DFT results

PBE0-D3(BJ)//ωB97X-D3(BJ) gives the gas-phase ion-pair formation e⁻ + Ir(CO)(PMe3) → Ir(PMe3)⁻ + CO⁺ + e⁻ (remark: not checked against measurements; includes a large, rough spin-orbit shift; a ground state's spin is unsure) a thermochemical threshold energy at 0 K of 16.42 eV. ωB97X-D3(BJ) predicts that gaseous Ti(NMe2)(OH)2⁺ (singlet, cation of: (dimethylamido)dihydroxotitanium) has a Ti-N distance of 1.806 Å, a Ti-O distance (center to ligand) of 1.756 Å, a N-Ti-O angle of 114 degrees and a O-Ti-O angle of 132 degrees. PBEsol on rescaled r2SCAN geometries predicts that an isolated [100] wire in vacuum, 0.57 nm in diameter, of Mo<sub>2</sub>N (space group I4<sub>1</sub>/amd, No. 141) (9 atoms per repeat, as Mo6N3) (remark: this method missed its lab check on elements' work functions; partly reconstructed from the ideal cut; counted from a Fermi level inside its gap) has a work function of 3.99 eV. LAK + Boltzmann transport with a constant mean free path predicts that fluorite-type NbH<sub>2</sub> (space group Fm-3m, No. 225) (r2SCAN structure) (remark: the same calculation in r2SCAN missed its lab check) has an ordinary weak-field Hall coefficient at 295 K (negative if electron-like) of -1.34 ×10⁻¹⁰ m³/C.